First-principles data

Q: What does r2SCAN+rVV10 give for an inhibitor layer of phenylphosphonic acid (bound by PhPO3H2 + OH* → PC6H6O3* + H2O) on SiOCH, modeled as methylated amorphous SiO2 with 2.8 Si-CH3 and 1.4 OH per nm² (in-plane cell area 1.45 nm²) (remark: this method missed its lab check on layers' densities and losses; another form might fill its gaps; one patch of a glass that a learned potential made; the slab may have a lower form)?
A: The reaction energy per added molecule (from 0 to 0.7 per nm²) is -0.48 eV.

Q: What does optB88-vdW//r2SCAN+rVV10 give for the reaction Ta(NtBu)(NMe2)3 → C10H26N4Ta* + H* (by C-H scission; Ta(NtBu)(NMe2)3 = (tert-butylimido)tris(dimethylamido)tantalum) at a full inhibitor layer of (dimethylamino)trimethylsilane (bound by SiMe3(NMe2) → SiC5H14N* + ½ H2; 2.0 per nm²) on Mo(110) (clean surface) (in-plane cell area 1.54 nm²) (remark: not checked against measurements; a product has no bond to the surface, and might desorb)?
A: The reaction energy (from the separated reactants to the adsorbed products) is 0.02 eV.

Task: estimate the HSE06-D3(BJ)//r2SCAN+rVV10 result for the reaction Ru(acac)(CO)2* + H2 → RuH(CO)2* + Hacac on hydroxylated monoclinic ZrO2(-111), with 4.5 bridging OH per nm², carrying the product of Ru(acac)2(CO)2 → Ru(acac)(CO)2* + acac* (in-plane cell area 1.33 nm²) (remark: not checked against measurements; a higher saddle may lie on the way; the precursor's own reaction is doubtful).
Answer: activation barrier (from the adsorbed state) 1.25 eV and transition-state energy (relative to the separated reactants) 1.13 eV

Task: estimate the rev-vdW-DF2//r2SCAN+rVV10 result for the reaction C10H23Si* + H2 → C10H24Si + H* at a full inhibitor layer of (dimethylamino)dimethyl(octyl)silane (bound by SiMe2(nOct)(NMe2) + H* → SiC10H23* + C2H7N; 2.7 per nm²) on amorphous Al2O3 with 7.2 OH per nm² (1.11 nm² cell) (remark: r2SCAN+rVV10 missed its lab check on layers' densities and losses; a lower path may exist; crowded by its periodic images; includes a surface proton's move; one patch of a glass that a learned potential made; other bonds change too; the slab has a lower form).
Answer: activation barrier (from the adsorbed state) 2.33 eV

Task: estimate the rev-vdW-DF2//r2SCAN+rVV10 result for the reaction [C3H4F3S]* + Hf(NMe2)4 → NMe2* + [C3H4F3S]Hf(NMe2)3 (Hf(NMe2)4 = tetrakis(dimethylamido)hafnium) at a full inhibitor layer of CF3C2H4SH (bound by CF3C2H4SH → C3H4SF3* + ½ H2; 6.1 per nm²), less one molecule per cell, on W(110) (clean surface) (in-plane cell area 1.48 nm²) (remark: not checked against measurements; an inhibitor lifts off the surface, over an unknown barrier; from a constrained structure, not a true saddle; the reference layer relaxed to a lower form).
Answer: transition-state energy (relative to the separated reactants) 6.83 eV and activation barrier (from the adsorbed state) 7.33 eV

Task: estimate the ωB97M-V//r2SCAN+rVV10 result for the reaction Si-H* + SiH3Cl → Si-SiH3* + HCl on Si0.5Ge0.5(100)-(2×1), with one H on each dimer atom (1.22 nm² cell) (remark: not checked against measurements; one random arrangement of the alloy).
Answer: reaction energy (from the separated reactants to the adsorbed products) 0.51 eV, reaction energy (from the separated reactants to the separated products) 0.65 eV and desorption energy of the gaseous product 0.14 eV

Q: What does transition-state theory on r2SCAN+rVV10 (no better than guessing on published processes) give for the initial uptake of Mo(CO)6 with no inhibitor on bare Mo(110) surface relative to amorphous HfO2 with 6.7 OH nm⁻² (10 Pa precursor partial pressure) (remark: this method missed its lab check on sticking probabilities; first steps on ideal surfaces, not a film's selectivity; one patch of a glass that a learned potential made; this approach missed its lab check on selectivity; uptake on Mo(110) may be too high)?
A: The log10 of the uptake rate on Mo(110) over that on HfO2 (150 °C) is 9.0, the log10 of the uptake rate on Mo(110) over that on HfO2 (250 °C) is 8.1 and the log10 of the uptake rate on Mo(110) over that on HfO2 (350 °C) is 7.4.

Task: estimate the transition-state theory on rev-vdW-DF2//r2SCAN+rVV10 result for the reaction Ru(chd)(CO)3 → Ru(CO)3* + chd* (Ru(chd)(CO)3 = tricarbonyl(1,3-cyclohexadiene)ruthenium) at a full inhibitor layer of acetylacetone (enol) (bound by Hacac → C5H7O2* + ½ H2; 2.7 per nm²), less one molecule per cell, on Cu(111) (clean surface) (1.48 nm² supercell, gas pressure 10 Pa) (remark: not checked against measurements; a higher saddle may lie on the way; the inhibitors move aside, over an unknown barrier; with estimated vibrations).
Answer: log10 of the rate constant of the reaction from the adsorbed state in s⁻¹ (250 °C) 8.3

Task: estimate the transition-state theory on ωB97M-V//r2SCAN+rVV10 result for the reaction Hf(NMe2)4 → HfC8H24N4(H)* (in which the surface's O-H bond parts, with what it took from the surface in brackets; Hf(NMe2)4 = tetrakis(dimethylamido)hafnium) at a full inhibitor layer of dichlorodimethylsilane (bound by SiMe2Cl2 + H* → SiC2H6Cl* + HCl; 3.3 per nm²), less one molecule per cell, on amorphous HfO2 with 6.7 OH/nm² (1.19 nm² supercell, gas pressure 10 Pa) (remark: not checked against measurements; one patch of a glass that a learned potential made; with estimated vibrations).
Answer: log10 of the rate constant of the reaction from the adsorbed state in s⁻¹ (250 °C) 1.4

Q: What does rev-vdW-DF2//r2SCAN+rVV10 give for the reaction [C4H9S]* + HfCp2Me2 → Me* + [C4H9S]Hf(C5H5)2Me (HfCp2Me2 = bis(cyclopentadienyl)dimethylhafnium) at a full inhibitor layer of butanethiol (bound by BuSH → C4H9S* + ½ H2; 5.7 per nm²), less one molecule per cell, on bare Ru(0001) (1.57 nm² cell) (remark: not checked against measurements)?
A: The reaction energy (from the separated reactants to the adsorbed products) is 2.62 eV.

Q: What does transition-state theory on r2SCAN+rVV10 give for the reaction [C4H9S]* + Ru(tmm)(CO)3 → [C4H9S]Ru(tmm)(CO)2* + CO (Ru(tmm)(CO)3 = tricarbonyl(trimethylenemethane)ruthenium) at a full inhibitor layer of butanethiol (bound by BuSH → C4H9S* + H*; 4.4 per nm²) on adsorbate-free (010) face of NiSi (Miller indices referred to the Pnma cell with b shortest) (1.13 nm² supercell, gas pressure 10 Pa) (remark: not checked against measurements; a higher saddle may lie on the way; from a constrained structure, not a true saddle; the slab has a lower form; with estimated vibrations)?
A: The Arrhenius activation energy of the reaction from the adsorbed state (250 °C) is 2.69 eV, the log10 of the prefactor of the reaction from the adsorbed state in s⁻¹ (250 °C) is 10.9, the log10 of the rate constant of the reaction from the adsorbed state in s⁻¹ (250 °C) is -15.0, the log10 of the reverse rate constant in s⁻¹ (250 °C) is 4.6 and the log10 of the reaction probability per collision (250 °C) is -28.0.

Task: estimate the transition-state theory on r2SCAN+rVV10 result for the reaction [C6H6N]* + GaMe3 → Me* + [C6H6N]GaMe2 (GaMe3 = trimethylgallium) at a full inhibitor layer of aniline (bound by aniline → C6H6N* + ½ H2; 4.5 per nm²), less one molecule per cell, on pristine TiN(100) (1.78 nm² supercell, gas pressure 10 Pa) (remark: not checked against measurements; with estimated vibrations).
Answer: log10 of the net rate per site in s⁻¹, ignoring competing reactions (150 °C) -11.4, log10 of the net rate per site in s⁻¹, ignoring competing reactions (250 °C) -8.2 and log10 of the net rate per site in s⁻¹, ignoring competing reactions (350 °C) -6.0

Task: estimate the optB88-vdW//r2SCAN+rVV10 result for the reaction Ru(acac)(CO)2* + H2 → RuH(CO)2* + Hacac on amorphous Ta2O5 with 4.7 OH per nm², carrying the product of O-H* + Ru(acac)2(CO)2 → O-Ru(acac)(CO)2* + Hacac (in-plane cell area 1.27 nm²) (remark: not checked against measurements; one patch of a glass that a learned potential made; the precursor's own reaction is doubtful; the reference surface relaxed to a lower form; the slab has a lower form).
Answer: reaction energy (from the separated reactants to the adsorbed products) 0.39 eV, reaction energy (from the separated reactants to the separated products) 1.17 eV and desorption energy of the gaseous product 0.78 eV

Task: estimate the optB88-vdW//r2SCAN+rVV10 result for the reaction [C5H4N]H* + Ru(EtCp)2 → [C5H4N]Ru(EtCp)* + EtCpH (Ru(EtCp)2 = bis(ethylcyclopentadienyl)ruthenium) at a full inhibitor layer of pyridine (bound by pyridine → C5H4N* + H*; 2.0 per nm²) on amorphous MoO3 with 4.1 OH/nm² (model of the native oxide on Mo) (in-plane cell area 1.46 nm²) (remark: not checked against measurements; a structure isn't fully relaxed; one patch of a glass that a learned potential made).
Answer: reaction energy (from the separated reactants to the adsorbed products) 0.05 eV

Task: estimate the transition-state theory on rev-vdW-DF2//r2SCAN+rVV10 result for the reaction Hf(NEtMe)4 → C12H31HfN4* + H* (by C-H scission; Hf(NEtMe)4 = tetrakis(ethylmethylamido)hafnium) on pristine NiAl(110) (0.92 nm² supercell, gas pressure 10 Pa) (remark: this method missed its lab check on sticking probabilities; assumes that the H is carried off; crowded by its periodic images; with estimated vibrations).
Answer: log10 of the net rate per site in s⁻¹, ignoring competing reactions (150 °C) 4.1, log10 of the net rate per site in s⁻¹, ignoring competing reactions (250 °C) 4.0, log10 of the net rate per site in s⁻¹, ignoring competing reactions (350 °C) 3.3 and log10 of the net rate per site in s⁻¹, ignoring competing reactions (450 °C) 2.2

Q: What does rev-vdW-DF2//r2SCAN+rVV10 give for the reaction MoH(MeCp)(CO)(NO)* + H2 → MoH2(CO)(NO)* + MeCpH on Si(100)-(2×1), with one H on each dimer atom, carrying the product of Mo(MeCp)(CO)2(NO) → Mo(MeCp)(CO)(NO)* + CO (1.18 nm² cell) (remark: not checked against measurements)?
A: The reaction energy (from the separated reactants to the separated products) is 3.11 eV and the reaction energy (from the separated reactants to the separated products, with the surface annealed) is 2.27 eV.